Computed values

r2SCAN gives the mercury zinc selenide HgZn2Se3 (space group Cc) a hydrogenic donor binding energy of 6.4 meV, an effective Bohr radius of a hydrogenic donor of 84.7 Å and an effective static dielectric constant seen by a point charge of 13.3.

r2SCAN+rVV10 gives the bismuth scandium selenide BiScSe3 (space group Pnma) a hydrogenic donor binding energy of 11.3 meV, an effective Bohr radius of a hydrogenic donor of 25.5 Å and an effective static dielectric constant seen by a point charge of 25.1.

r2SCAN predicts that the yttrium gallium oxide Y3GaO6 (space group Cmc21) has a hydrogenic donor binding energy of 50.8 meV, an effective Bohr radius of a hydrogenic donor of 10.5 Å and an effective static dielectric constant seen by a point charge of 13.5.

r2SCAN+rVV10 predicts that SiAsS (space group P-1) has a hydrogenic donor binding energy of 192.0 meV, an effective Bohr radius of a hydrogenic donor of 4.8 Å and an effective static dielectric constant seen by a point charge of 7.9.

r2SCAN+rVV10 gives beta-caesium antimony chloride a hydrogenic donor binding energy of 101.88 meV, an effective Bohr radius of a hydrogenic donor of 6.6 Å and an effective static dielectric constant seen by a point charge of 12.1.

r2SCAN predicts that Al2MgGeN4 (space group Pmn21) has a hydrogenic donor binding energy of 63.8 meV, an effective Bohr radius of a hydrogenic donor of 13.4 Å and an effective static dielectric constant seen by a point charge of 8.4.

r2SCAN gives the silver mercury gallium sulfide AgHg2GaS4 (space group I-42m) a hydrogenic donor binding energy of 4.1 meV, an effective Bohr radius of a hydrogenic donor of 100.8 Å and an effective static dielectric constant seen by a point charge of 17.5.

r2SCAN predicts that Al2Si2O7 (space group C2/c) has a hydrogenic donor binding energy of 198.9 meV, an effective Bohr radius of a hydrogenic donor of 5.9 Å and an effective static dielectric constant seen by a point charge of 6.3.

r2SCAN+rVV10 gives Hg3In2Se6 (space group C2) a hydrogenic donor binding energy of 4.5 meV, an effective Bohr radius of a hydrogenic donor of 97.7 Å and an effective static dielectric constant seen by a point charge of 16.4.

r2SCAN predicts that lanthanum stannate (La2Sn2O7) (space group Fd-3m) has a hydrogenic donor binding energy of 23.1 meV, an effective Bohr radius of a hydrogenic donor of 18.5 Å and an effective static dielectric constant seen by a point charge of 16.7.

r2SCAN gives MgSiAsP (space group I212121) a hydrogenic donor binding energy of 45.2 meV, an effective Bohr radius of a hydrogenic donor of 15.2 Å and an effective static dielectric constant seen by a point charge of 10.5.

r2SCAN predicts that cubic BAs (space group F-43m) has a hydrogenic donor binding energy of 50.9 meV, an effective Bohr radius of a hydrogenic donor of 14.8 Å and an effective static dielectric constant seen by a point charge of 9.4.